F-terminated Si(110) (one F per surface Si atom), etch step (*Si)(*SiF)SiF2 + HF(g) → (*Si)SiF3 + *SiHF (HF breaking the Si-Si chain bond; once the site has reacted with 1 F2), periodic slab with a lateral area of 1.25 nm² | transition-state theory on r2SCAN+rVV10 (remark: this method missed its lab check on barriers) | log10 of the forward rate per vacant site (s⁻¹) from the gas at a reactant partial pressure of 1 Torr and 25 °C: -16.7 | log10 of the forward rate per vacant site (s⁻¹) from the gas at a reactant partial pressure of 1 Torr and 250 °C: -8.4 | log10 of the forward rate per vacant site (s⁻¹) from the gas at a reactant partial pressure of 1 Torr and 600 °C: -4.0 | log10(k/s⁻¹) for barrier crossing from the adsorbed state at 25 °C: -12.0 | log10(k/s⁻¹) for barrier crossing from the adsorbed state at 250 °C: -1.8 | log10(k/s⁻¹) for barrier crossing from the adsorbed state at 600 °C: 3.5
amorphous SiO2 with a surface OH concentration of 4.1 × 10¹⁴ cm⁻², etch step (*O)2Si(OH)2 + H2O(g) → (*O)Si(OH)3 + *OH (H2O breaking the Si-O back bond; once the site has reacted with 1 H2O), at the Si atom initially coordinated to four O atoms at 1.62, 1.63, 1.63 and 1.64 Å, breaking the 1.63 Å bond, 1.45 nm² supercell | transition-state theory on HSE06-D3(BJ)//r2SCAN+rVV10 with a ωB97M-V cluster correction (remark: r2SCAN+rVV10 missed its lab check on barriers; a higher saddle may lie on the way; one patch of a glass that a learned potential made; one site of one small amorphous model; the surface is metastable, as it has a lower form) | log10 of the forward rate per vacant site (s⁻¹) from the gas at a reactant partial pressure of 1 Torr and 250 °C: -9.1 | log10 of the forward rate per vacant site (s⁻¹) from the gas at a reactant partial pressure of 1 Torr and 600 °C: -4.7 | log10(k/s⁻¹) for barrier crossing from the adsorbed state at 25 °C: -17.4 | log10(k/s⁻¹) for barrier crossing from the adsorbed state at 250 °C: -4.6 | log10(k/s⁻¹) for barrier crossing from the adsorbed state at 600 °C: 2.2